DFT results

Formula  Symmetry  System  Theory  Remark  Result  measured
tetragonal Al2BeN4Si  No. 121  -  GGA-PBEsol  -  lowest optical phonon at the zone centre (negative if imaginary) 367.6 cm⁻¹; mean electronic relative permittivity 4.629; mean lattice thermal conductivity at 300 K 110.5 W/(m K); lattice thermal conductivity across the c axis at 300 K 105.8 W/(m K); mean lattice thermal conductivity at 300 K with a single isotope of each element 111.8 W/(m K); long-wavelength refractive index (mean over directions) 2.151  -
rhombohedral Ag2Cl6Zr  No. 148  +1% biaxial strain in the (0001) plane  rVV10  -  energy relative to the unstrained cell 0.595 meV/atom; mean in-plane stress, positive in tension 0.359 GPa  -
hexagonal H6HfK2  No. 189  -  PET-MAD-S 1.6 (machine-learned potential)  -  energy of formation -0.4 eV/atom  -
RbKCdS2  I-4m2  -  GGA-PBEsol  -  hole mass (harmonic mean over directions) 1.478 m_e  -
Sr2Hf2ZrO8  C2/m  -  EV93  -  mean electron mass 1.28 m_e  -
Ti4LiCu  Cmmm  -  HSE  without LO-TO splitting  top optical phonon 468 cm-1  -
fluorite-type cobalt disilicide  -  +1% biaxial strain in the (111) plane  GGA-PBEsol  -  density of states within about 0.2 eV of the Fermi level 0.349 states/eV per atom; mean Fermi velocity 7.364 10⁵ m/s; Drude plasma energy (mean over directions) 6.390 eV; Drude plasma energy (in the basal plane) 6.367 eV; Drude plasma energy (along c) 6.436 eV; resistivity times mean free path, ρλ (mean over directions) 9.341 10⁻¹⁶ Ω m²  unstrained CoSi2 (Fm-3m): plasma energy 5.8 eV (optical)
monoclinic ClPo  No. 12  +2.25% biaxial strain in the (001) plane  HSE06+D3(BJ)  without LO-TO splitting  top optical phonon 264 cm-1  -
In2Ga3AsBi4  Imm2  on the lattice of In2Ga3AsSb4  LDA  -  theoretical band gap 0.0 eV  -
tetragonal Al2Ru  No. 139  +2.25% uniaxial strain along [001]  HISS  -  energy relative to the unstrained cell 4.840 meV/atom; uniaxial stress, positive in tension 5.045 GPa  -
orthorhombic AsSbSr  No. 63  -  GGA-PBEsol  doubtful  density of states within about 0.2 eV of the Fermi level 0.288 states/eV per atom  -
orthorhombic Cd2SSe2TeZn2  No. 38  -  PET-OMat-S+D3(BJ) (machine-learned potential)  -  bulk modulus 53 GPa  -